DFT results

Compound	Space group	System	Method	Remark	Result
Ti3Ta3N7	R3	-	r2SCAN, from the optical spectrum	-	plasma energy of the free electrons 2.11 eV
rhodium ditelluride	Pnma, #62	-	r²SCAN	-	magnetic moment 0.0 μB per atom
BaRe2C2	I4/mmm	-	r²SCAN	-	magnetic moment 0.0 μB per atom
Ba3CaMg5Bi6	Cm, #8	-	r²SCAN	-	volume 35 Å³ per atom
Re3IrSi4	R3, #146	-	r²SCAN	-	formation energy -0.4 eV per atom
SrCa3O4	Pm-3m	-	r²SCAN	-	lattice thermal conductivity in its best direction at 300 K by the Boltzmann equation in r2SCAN 10.97 W/(m K)
Cu3SeS2	Cmc21, #36	-	r²SCAN	-	volume 18 Å³ per atom
RbZr5N6	P-3m1, #164	-	r²SCAN	-	calculated band gap 0.0 eV
Ba4LaO4	I4/m, #87	-	r²SCAN	-	width of the clear window above the lowest plasmon 1.48 eV; width of the hyperbolic range of photon energy 0.57 eV; chroma C* 17; lightness L* 55; redness a* 0.00; yellowness b* 17
BaCdSiS4	Ama2, #40	-	r2SCAN, of the electrons alone, at long wavelengths	-	birefringence 0.170; refractive index 2.144
rutile-type copper difluoride	P42/mnm, #136	-	r²SCAN	-	magnetic moment 0.3 μB per atom
AgP3(001) slab	I-42d, #122	-	r²SCAN	may be polar	surface energy 0.6 J/m²
Zn4B6O13	I-43m, #217	temperature: 300, grain: 20	Boltzmann equation in PET-MAD, on a structure that the potential relaxed and DFT didn't	-	mean lattice thermal conductivity in grains of 20 nm at 300 K by the Boltzmann equation in a learned potential 4.86 W/(m K)
BeSnTe2	I-42d, #122	-	HSE06+D3	-	calculated band gap 0.2 eV
Rb2TlInSe4	I-42m, #121	-	r²SCAN	-	magnetic moment 0.0 μB per atom
Cs4Re2O9	P21	-	r²SCAN	-	magnetic moment 0.0 μB per atom
MnBeB3	P21/m, #11	-	r²SCAN	-	volume 8 Å³ per atom
beryllium polonide	P63mc, #186	-	r²SCAN	-	volume 25 Å³ per atom
Ba6IrSb	R3, #146	-	r²SCAN	-	formation energy -0.4 eV per atom
PKU-5 (Al4B6O15)	-	temperature: 300	Boltzmann equation in r2SCAN	-	mean lattice thermal conductivity at 300 K by the Boltzmann equation in r2SCAN 14.73 W/(m K); lattice thermal conductivity in its worst direction at 300 K by the Boltzmann equation in r2SCAN 10.44 W/(m K); ratio of the best direction's lattice thermal conductivity to the worst's at 300 K by the Boltzmann equation in r2SCAN 2.24; mean width of the phonons, as a share of their frequency, at 300 K by the Boltzmann equation in r2SCAN 0.81 %; share of the lattice thermal conductivity that is tunnelling between modes at 300 K by the Boltzmann equation in r2SCAN 3.08 %
Pt2SnS3	Pnma, #62	temperature: 300	Boltzmann equation in PET-MAD, on a structure that the potential relaxed and DFT didn't	-	mean lattice thermal conductivity at 300 K by the Boltzmann equation in a learned potential 9.62 W/(m K); lattice thermal conductivity in its best direction at 300 K by the Boltzmann equation in a learned potential 16.26 W/(m K); lattice thermal conductivity in its worst direction at 300 K by the Boltzmann equation in a learned potential 5.88 W/(m K); ratio of the best direction's lattice thermal conductivity to the worst's at 300 K by the Boltzmann equation in a learned potential 2.77; mean lattice thermal conductivity with one isotope of each element at 300 K by the Boltzmann equation in a learned potential 9.81 W/(m K); mean width of the phonons, as a share of their frequency, at 300 K by the Boltzmann equation in a learned potential 0.54 %
AgAlGe2As4	I-4	-	r²SCAN	-	density 5.12 g/cm³; energy above competing phases 62 meV/atom; cohesive energy 3.34 eV/atom
Y15Bi4Mg5AsSe15	P4/mmm, #123	-	r2SCAN+rVV10, from the Fermi surface	-	mean plasma frequency 3.83 eV
MgBeBN	P-3m1, #164	-	r2SCAN with the coupling to phonons	-	Sommerfeld coefficient γ in r2SCAN 1.32 mJ/(mol K²)
NaNbSiO5	P21/c	-	r²SCAN	-	density 3.80 g/cm³; energy above competing phases -13 meV/atom; cohesive energy 6.16 eV/atom
phenakite-type Be2GeO4(3-1-21) slab	-	-	r²SCAN	-	surface energy 1.5 J/m²
GaTaMoO6	P42nm	-	r²SCAN	-	volume 11 Å³ per atom
Co17P8	Fm-3m, #225	-	r²SCAN	the magnetic order is undecided	magnetic moment 0.0 μB per atom
ZrIBr	Pnnm, #58	temperature: 300	Boltzmann equation in PET-MAD, on a structure that the potential relaxed and DFT didn't	-	share of the lattice thermal conductivity that is tunnelling between modes at 300 K by the Boltzmann equation in a learned potential 0.32 %; share of the heat-carrying phonons' scattering that is by four-phonon collisions at 300 K by the Boltzmann equation in a learned potential 3.5 %; free path beyond which half of the heat is carried at 300 K by the Boltzmann equation in a learned potential 85.8 nm; lattice thermal conductivity along a at 300 K by the Boltzmann equation in a learned potential 12.63 W/(m K); lattice thermal conductivity along b at 300 K by the Boltzmann equation in a learned potential 0.42 W/(m K); lattice thermal conductivity along c at 300 K by the Boltzmann equation in a learned potential 14.57 W/(m K)
LiMg11HgAu5Al6O24	P-1	-	r2SCAN+rVV10	-	density 6.78 g/cm³
BaAcH4	P4/mmm	wavelength: 633, thickness: 10	r²SCAN	-	least plasma energy over polarisations 3.32 eV; ratio of the second-greatest to the greatest of the three principal plasma energies 1; width of the clear window above the lowest plasmon 0.75 eV; reflectance at 633 nm 5 %; plasmonic quality −ε1/ε2 at 633 nm 0.00; lightness L* 38
LiYMgMoN4	Pc	-	HSE06	-	calculated least direct gap 3.81 eV; calculated band gap with spin-orbit coupling 3.61 eV